We ran LAK on r²SCAN geometries on an O atom (bonded to 1 In and 2 Ga; to 2 In and 1 Ga without the defect; 3.74 Å from the defect) at interstitial H (charge +1; as a hydroxyl; nearest metals Ga at 2.2 Å, Zn at 2.3 Å, Zn at 2.4 Å, In at 3.1 Å and Ga at 3.1 Å) in amorphous InGaZnO4 of low density (4.75 g/cm³) (remark: such values missed their lab check; a learned potential made the glass; includes a lasting rearrangement of the glass) and found that its ¹⁷O quadrupole coupling constant (C_Q) is 5.07 MHz.